SevenNet-l3i5 (machine-learned potential) predicts that orthorhombic TiPd₃Au₂ in Cmmm, No. 65 has a B0 of 138 GPa. evGW0@r2SCAN predicts that orthorhombic BaMgS₂ in Cmcm, No. 63 has a calculated Eg of 3.86 eV. SevenNet-l3i5 (machine-learned potential) predicts that tetragonal CaPbO₂S in P4mm, No. 99 has a C44 of 13.59 GPa, a Poisson's ratio from the Hill-averaged bulk and shear moduli of 0.314, a longitudinal wave speed cL in a polycrystal of 3.911 km/s, a transverse elastic wave velocity in the polycrystal of 2.037 km/s and a Debye temperature from elastic wave velocities of 253.7 K. DFT (r2SCAN) predicts that rhombohedral ZrSeH₂ in R3m, No. 160 has a calculated direct band gap of 0.802 eV. DFT (r2SCAN) gives Li4CdN2 in R-3m a ΔEf of -0.39 eV atom⁻¹. DFT (r2SCAN) gives AlPt3 in Pm-3m an average volume per atom of 14.7 A^3/atom. GAM predicts that orthorhombic Pb₃CdS₄ in Pmmm, No. 47 has a calculated Eg of 0.56 eV. r2SCAN+D3(BJ) predicts that rhombohedral ordered InSe₀.₇₅S₀.₂₅ in R3m, No. 160 (+0.5% uniaxial strain along [11-20]) has an E_strained − E_unstrained of 0.138 meV atom⁻¹ and a uniaxial tensile stress (negative in compression) of 0.300 GPa. HSE06+D3 predicts that rhombohedral HfSeH₂ in R-3m, No. 166 has an average volume per atom of 12.6 A^3/atom. PET-OMAD-S (machine-learned potential) gives orthorhombic WMoRu₃Ag₃ in Amm2, No. 38 a lowest zone-centre optic mode frequency (negative when imaginary) of 84.48 cm^-1. DFT (PBEsol) gives cubic dicobalt silicide in Fm-3m, No. 225 (-1% biaxial strain in the (001) plane) a lowest zone-centre optic mode frequency (negative when imaginary) of 240.4 cm^-1. hybrid DFT (HSE06) predicts that Bi2O2Te in I4/mmm (+0.8% biaxial strain in the (001) plane) has a calculated Eg of 0.27 eV. optPBE-vdW predicts that cubic lead metasilicate in Pm-3m, No. 221 has a ΔEf of -1.95 eV atom⁻¹. Measurements on PbSiO3 (alamosite, P2/c) find a formation enthalpy of -273.5 kcal/mol, or -2.372 eV/atom. PET-OMAD-S (machine-learned potential) gives SrAsH in P21/m (+0.8% biaxial strain in the (010) plane) an E_strained − E_unstrained of 0.561 meV atom⁻¹ and an average in-plane normal stress (+ tensile, − compressive) of 0.504 GPa. PET-OMat-S (machine-learned potential) gives orthorhombic Ti₅VNiPd in Pmm2, No. 25 (+4.5% biaxial strain in the (100) plane) an E_strained − E_unstrained of 38.55 meV atom⁻¹ and an average in-plane normal stress (+ tensile, − compressive) of 8.577 GPa. DFT (r2SCAN) gives rhombohedral Ti₂NbW₃N₆ in R3, No. 146 (remark: doubtful: differences from other cells or methods may come from unequal k-meshes, smearings or other settings) an electrical resistivity at 300 K of 28.6 uOhm cm. DFT (r2SCAN) predicts that monoclinic In₂AlP₂As in Cm, No. 8 has an average high-frequency dielectric constant of 9.295 and a static refractive index n(0) averaged over directions of 3.049. HISS predicts that tetragonal CdInGaSnAs₄ in I-4, No. 82 has an electron effective mass of 0.05 m₀. BEEF-vdW gives rhombohedral RbCd₄P₂As in R-3m, No. 166 (+0.5% biaxial strain in the (0001) plane) an average volume per atom of 27.5 A^3/atom. SevenNet-l3i5 (machine-learned potential) gives rhombohedral CoPtF₆ in R-3, No. 148 (+0.8% biaxial strain in the (10-10) plane) (remark: without LO-TO splitting) a highest Γ-point phonon frequency of 567 cm^-1. vdW-DF-C09 gives trigonal Ti₂AgAl₃ in P3m1, No. 156 a N(E) within ~0.2 eV of EF of 0.712 states/eV per atom. r2SCAN0 predicts that orthorhombic Na₂PdO₂ in Cmc2₁, No. 36 has an average volume per atom of 12.6 A^3/atom. PET-OMAD-S (machine-learned potential) gives hexagonal InScAu₂Si₂ in P-6m2, No. 187 an average volume per atom of 18.0 A^3/atom. DFT (r2SCAN) gives monoclinic niobium pentoxide in C2/m, No. 12 (+1.6% uniaxial strain along [100]) (remark: doubtful: two programs disagree under PBEsol) a c lattice constant of 5.612 Å. hybrid DFT (HSE06) predicts that orthorhombic P₄Se₃O₄ in Amm2, No. 38 (remark: doubtful: it relaxed to a cell whose proportions differ from the given one's by over 8%) has an average volume per atom of 23.1 A^3/atom. OFR2 gives trigonal NiCu₃Al₂ in P-3m1, No. 164 a N(E) within ~0.2 eV of EF of 0.512 states/eV per atom. DFT (PBEsol) gives triclinic V₂TaWGe₈ in P-1, No. 2 a ΔEf of -0.19 eV atom⁻¹. hybrid DFT (HSE06) gives rhombohedral Pd₂NiSn₄ in R-3m, No. 166 a lowest zone-centre optic mode frequency (negative when imaginary) of 69.14 cm^-1. DFT (PBEsol) gives tetragonal Sc₂ZrGaC in P4/mmm, No. 123 a ΔEf of -0.70 eV atom⁻¹. rVV10 predicts that orthorhombic Li₂MgBr₄ in Cmmm, No. 65 (+0.75% shear strain between [100] and [001]) has a calculated Eg of 4.23 eV. hybrid DFT (HSE06) gives Ba2Au2Sn in Immm (-3% biaxial strain in the (100) plane) a lowest zone-centre optic mode frequency (negative when imaginary) of 54.72 cm^-1. WC predicts that cubic BaCaGe₂O₆ in Fm-3m, No. 225 has a calculated Eg of 0.00 eV.